Simulation summary

Formula; Space group; Case; Method; Remark; Surface formation energy [J/m^2]
ErPdP; Pnma; (210) surface; r2SCAN; -; 1.08
Al₇La₂; No. 12; (312̄) face; r2SCAN; -; 0.96
AlAuNi₂; No. 123; (212) face, no spin; r2SCAN; -; 1.90
Ni₇CoSi₈; No. 2; (021̄) face, no spin; r2SCAN; -; 2.05
Pb₃Na₂S₄; No. 12; (201̄) face; r2SCAN+rVV10; -; 0.33
eta6-Sn₄Cu₅; -; (110) face; r2SCAN; -; 0.79
BaK₄I₆; No. 63; (023) face; r2SCAN+rVV10; may be polar; 0.27
tantalum tetratelluride (TaTe₄); No. 124; (211) face; PBEsol; -; 0.28
Li2SnSe3; Cc; (010) surface; r2SCAN+rVV10; -; 0.47
Ga₃Ag₆Mg₂; No. 2; (12̄2) face; r2SCAN; perhaps lowered by a distortion; 0.82
Mn4FeGa; C2/m; (101) surface; r2SCAN; -; 1.83
Ca3Al2O6; P1; (100) surface; r2SCAN; perhaps lowered by a distortion; 1.20